Within rev-vdW-DF2, the band of the symmetric N-C stretch of CH2 bonded to C and N (mixed with the Si-N stretch of N bonded to two C and Si; C-C stretch of CH3 bonded to C; one mode per cell) at the reacting site after the step O-H* + SiMe3(NEt2) → O-SiMe2(NEt2)* + CH4 on α-cristobalite SiO2(101) slab bearing 4.9 single silanols (≡Si-OH) per square nanometer of surface (1.6 nm² cell) (remark: the product may have lower forms) is found to have an average length of the bonds undergoing the stretching vibration of 1.490 angstrom.